- BaMg6Bi4 (I4/mmm, no. 139): r2SCAN+rVV10 wavelength of the reflectance dip 460 nm, R at the reflectance dip 42 %
- Sr2ScNi3As4 (P-4m2, no. 115): r2SCAN NN Ni–As separation 2.39 Å, NN Sc–As separation 2.63 Å, NN Sr–As separation 3.20 Å
- MgPd12Pt3 (P4/mmm, no. 123): r2SCAN NN Mg–Pd separation 2.76 Å, Pd–Pd nearest-neighbor distance 2.76 Å, NN Pd–Pt separation 2.76 Å
- Rb3TlPa2Se6 (C2/m, no. 12): r2SCAN+rVV10 shifted to the HSE06 gap refractive index (589 nm, 30° from c) 2.21, refractive index nb at 589 nm 2.40, index of refraction at 589 nm along a principal axis tilted 45° from a 2.50
- MgAg2Cd (Fm-3m, no. 225): r2SCAN compression modulus 81 GPa
- TlHgAuS2 (P2/c, no. 13): r2SCAN+rVV10 NN Au–S separation 2.32 Å, NN Hg–S separation 2.59 Å, NN Tl–S separation 3.10 Å
- TlLaO (P4/nmm): r2SCAN N(EF) including spin-orbit coupling 0.40 per eV per atom
- HgZnS2 (Pmn2_1, no. 31): r2SCAN number of electrons in occupied 5d states per Hg atom 10, mean energy of the filled mercury 5d states measured from the valence band edge -6.48 eV, number of electrons in occupied 3d states per Zn atom 10, mean energy of the filled zinc 3d states measured from the valence band edge -6.53 eV, number of electrons in occupied 3p states per S atom 5.1, mean energy of the filled sulfur 3p states measured from the valence band edge -2.84 eV
- Zr2Mn (P-3m1, no. 164): r2SCAN imaginary part of the dielectric constant due to interband transitions at 3 eV 17, imaginary part of the dielectric constant due to interband transitions at 5 eV 10
- FePd8Au2 (C2/m, no. 12): HSE06 calculated energy gap 0.00 eV
- Rb2NbI2Cl4 (Fmmm, no. 69): r2SCAN+rVV10 atomic volume 32.7 Å3/atom
- SrNi2Si (Pmmn, no. 59): r2SCAN resistivity × MFP, worst axis 154 ×10⁻¹⁶ Ω m²